First-principles data

cubic TiC(100) deposited on C15 NdMg₂(111), coincidence cell 2 was studied in r2SCAN+rVV10, where its work of separation equals 2.25 J/m², its shortest distance across equals 2.25 Å and its contact potential equals 1.38 eV.

tetragonal TaO₂(101) deposited on rhombohedral Al₂O₃(0001), coincidence cell 4 was studied in r2SCAN+rVV10 (remark: this method failed a lab check: work of separation), where its work of separation equals 1.38 J/m².

Ca₂Mn₂ZnAs₂O₂ (I4/mmm) was studied in r²SCAN, where its largest atomic moment equals 3.82 μB, its magnetisation equals 0.00 T and its lead of parallel spins over the best other order equals -522 meV per magnetic atom.

Within r2SCAN+rVV10 with HSE06 band edges, the cubic Nb₃Pt(100)/hexagonal AlN(101̄0) interface, coincidence cell 2 (remark: this method failed a lab check: a barrier's change between two metals on one substrate) is found to have an electron barrier of 2.58 eV and a hole barrier of 3.07 eV.

Within r2SCAN+rVV10, rhombohedral Al₂O₃(0001) deposited on hexagonal MoS₂(0001), coincidence cell 2 is found to have a work of separation of 0.468 J/m², a shortest distance across of 2.68 Å and an interface dipole of 0.402 eV.

Within G0W0 with spin-orbit coupling, BeZnGa₄SnGeP₈ (Pmn2₁) is found to have a calculated band gap of 1.79 eV.

cubic NaBr(100) deposited on monoclinic ZrSe₃(001) was studied in r2SCAN+rVV10 with HSE06 band edges, where its valence offset (film less substrate) equals -1.14 eV and its conduction offset (film less substrate) equals 3.25 eV.

orthorhombic ZnSiN₂(010) deposited on cubic GaP(110) was studied in r2SCAN+rVV10 with HSE06 band edges, where its valence offset (film less substrate) equals -1.59 eV and its conduction offset (film less substrate) equals 1.07 eV.

Within r²SCAN, Ta₆C₂N (P312) is found to have a shear modulus of 149 GPa and a Young's modulus of 381 GPa.

Within r2SCAN+rVV10, cubic NaCl(100) deposited on rhombohedral RbNdS₂(101̄4) is found to have a work of separation of 0.322 J/m², a shortest distance across of 2.91 Å and an interface dipole of 0.106 eV.

Os(0001) on a Ti-terminated tetragonal perovskite-type PbTiO₃(100) substrate was studied in r2SCAN+rVV10, where its spacing equals 2.10 Å.

Within r2SCAN+rVV10, hexagonal CdS(101̄0) deposited on InSe(0001) [P6₃/mmc] is found to have a work of separation of 0.318 J/m², a shortest distance across of 3.07 Å and an interface dipole of 0.639 eV.

Within HSE06+SOC, CdSe0.3125Te0.6875/In0.75Al0.25As0.375Sb0.625 on CdSe0.6875Te0.3125(110) (remark: this method failed a lab check: barrier for electrons) is found to have an electron barrier from the first layer into the second of -0.102 eV.

Within r²SCAN, the amorphous Ta₀.₆Nd₀.₄O₂.₁–4H-SiC interface (remark: a learned potential made the glass) is found to have an insulator density of 7.28 g/cm³ and an insulator's optical permittivity of 3.99.

cubic SrTiO₃(110) deposited on cubic La₂Hf₂O₇(110) was studied in r2SCAN+rVV10 with HSE06 band edges, where its valence offset (film less substrate) equals -0.0364 eV and its conduction offset (film less substrate) equals -2.61 eV.

Within r²SCAN, Y₂InGe₂ (P4/mbm) is found to have a shear modulus of 36 GPa and a Young's modulus of 92 GPa.